1. corundum (aluminum oxide), In substitutional on Al, spin-1/2 center with charge -1 and roughly C3 symmetry: r2SCAN on HSE06 geometries (remark: this charge is never the stable one) N↑ − N↓ summed over all Al atoms 0.04 electrons, N↑ − N↓ summed over all In atoms 0.40 electrons, N↑ − N↓ summed over all O atoms 0.56 electrons